Computed values

Formula & System & Functional & Remark & Result \\
\hline
solid Sc(C5H5)3 & molecular crystal, space group P212121, 4 formula units per primitive cell, hypothetical packing copied from the Yb analogue & rev-vdW-DF2 & this method missed its lab check on differences between like compounds; this functional's sublimation energies depend on the pseudopotentials & vibrationless sublimation energy Δ$_{sub}$E at 0 K 117.7 kJ/mol; heat of sublimation at 298 K 112.2 kJ/mol; crystal dissociation energy into unrelaxed monomers 120.0 kJ/mol; monomer relaxation energy E(optimized) − E(crystal geometry) -2.3 kJ/mol \\
sublimation 1/2 Ga2(C5H9O2)2(Et)4(s) → GaC9H19O2(g) (C5H9O2 has SMILES [O-]CC1CCCO1) & molecular crystal, space group P21/c, Z = 4 in the primitive cell, hypothetical structure based on the Al analogue & r²SCAN+rVV10//rev-vdW-DF2 & the same calculation in rev-vdW-DF2 missed its lab check on differences between like compounds & vibrationless sublimation energy Δ$_{sub}$E at 0 K 138.8 kJ/mol; sublimation enthalpy at 298 K, estimated as the static lattice energy magnitude minus 2RT 133.8 kJ/mol \\
sublimation Zr2(C8H14NO2)2(OiPr)6(s) → Zr2(C8H14NO2)2(OiPr)6(g) (C8H14NO2 has SMILES COCCN=C(C)C=C(C)[O-]) & molecular crystal, space group P$\bar{1}$, Z = 1 in the primitive cell & PBE0-D4//rev-vdW-DF2 & the same calculation in rev-vdW-DF2 missed its lab check on differences between like compounds & vibrationless sublimation energy Δ$_{sub}$E at 0 K 154.8 kJ/mol; sublimation enthalpy at 298 K, estimated as the static lattice energy magnitude minus 2RT 149.8 kJ/mol; D4 contribution to ΔE$_{sub}$ (static) 197.5 kJ/mol \\
bulk solid TiCl$_4$ & molecular solid crystallizing in P21/c, primitive cell containing 4 formula units & rev-vdW-DF2 & this method missed its lab check on differences between like compounds; this functional's sublimation energies depend on the pseudopotentials & vibrationless sublimation energy Δ$_{sub}$E at 0 K 51.5 kJ/mol; heat of sublimation at 298 K 46.6 kJ/mol; crystal dissociation energy into unrelaxed monomers 51.6 kJ/mol; monomer relaxation energy E(optimized) − E(crystal geometry) -0.1 kJ/mol \\